Simulation summary

1. Fe4ZrP2(001) surface (P4_2/mnm), top layer Fe4ZrP2, then Fe4ZrP2: r²SCAN work function 4.22 eV
2. Sn3Ge (P-4m2), neutral Ge vacancy, Ge-rich: r²SCAN unrelaxed formation energy 2.29 eV
3. Ti8CN7 (Fm-3m), dilute Hf-on-Ti substitution: r²SCAN (remark: with a chemical potential of -2.24 eV for the replaced atom) heat of solution from its element -1.99 eV
4. AlGaN2 (Pmc2_1), N-on-Al antisite defect: HSE transition level above valence band (+2/+1) 1.13 eV, transition level below conduction band (+2/+1) 3.24 eV, transition level above valence band (+1/0) 2.21 eV, transition level below conduction band (+1/0) 2.17 eV